DFT results

## Nb5Mo3 (space group P4/mmm), -1% (100) biaxial strain
DFT-PBEsol results
density of states within about 0.2 eV of the Fermi level: 0.718 states/eV per atom
energy relative to the unstrained cell: 4.517 meV/atom
mean in-plane stress, positive in tension: -4.405 GPa

## BaAgBr6 (space group R-3m)
DFT (r2SCAN) results
density of states within about 0.2 eV of the Fermi level: 0.347 states/eV per atom
shear modulus (Hill average): 5.87 GPa
Young's modulus (Hill average): 16.13 GPa
elastic constant C11: 25.41 GPa
elastic constant C12: 12.70 GPa
elastic constant C13: 20.98 GPa

## Ta2Si (space group P6_3/mmc)
vdW-DF3-opt2 results
density of states within about 0.2 eV of the Fermi level: 0.734 states/eV per atom

## HfTaB4 (space group P6/mmm)
TM results
density of states within about 0.2 eV of the Fermi level: 0.212 states/eV per atom

## CuAl (space group Cmme), using the AgAl cell parameters
DFT (r2SCAN) results
remark: doubtful
density of states within about 0.2 eV of the Fermi level: 0.312 states/eV per atom

## ordered HgS0.25Se0.5Te0.25 (space group Cmmm)
DFT (LDA) results
density of states within about 0.2 eV of the Fermi level: 0.527 states/eV per atom

## L12 MnPt3 (space group Pm-3m), +2% biaxial strain in the (111) plane, other dimensions held
hybrid DFT (HSE06) results
density of states within about 0.2 eV of the Fermi level: 0.472 states/eV per atom
spin polarisation near the Fermi level: 14.61 %
largest spin moment on one atom: 4.298 μB
measured: unstrained MnPt3 (Cu3Au type, Pm-3m): ordered moment = 3.64 μB (for Mn, ordered state)

## AuGaSn (space group F-43m), using the NiGaSn cell parameters
DFT-PBEsol results
density of states within about 0.2 eV of the Fermi level: 0.250 states/eV per atom
mean Fermi velocity: 10.88 10⁵ m/s
Drude plasma energy (mean over directions): 6.962 eV
resistivity times mean free path, ρλ (mean over directions): 12.13 10⁻¹⁶ Ω m²

## YbPdLi4 (space group F-43m)
DFT-PBEsol results
remark: doubtful
density of states within about 0.2 eV of the Fermi level: 0.829 states/eV per atom

## Al2HfZn3 (space group P4/mmm)
MS1 results
density of states within about 0.2 eV of the Fermi level: 0.397 states/eV per atom

## alpha-FeSi2, ε_biax = -2.4% in the (001) plane, all other strains zero
MS2 results
density of states within about 0.2 eV of the Fermi level: 0.351 states/eV per atom
mean Fermi velocity: 2.923 10⁵ m/s
energy relative to the unstrained cell: 22.38 meV/atom
mean in-plane stress, positive in tension: -12.82 GPa

## Ga2AlN2As (space group P3m1)
DFT-PBEsol results
density of states within about 0.2 eV of the Fermi level: 0.186 states/eV per atom
Drude plasma energy (mean over directions): 3.416 eV
Drude plasma energy (in the basal plane): 3.614 eV
resistivity times mean free path, ρλ (mean over directions): 27.35 10⁻¹⁶ Ω m²
resistivity times mean free path, ρλ (in the basal plane): 25.53 10⁻¹⁶ Ω m²